First-principles data

We ran PBEsol on the (0 0 1) rocksalt lanthanum arsenide surface (12.2 Å thick) and found that its E_vac − E_F is 3.72 eV.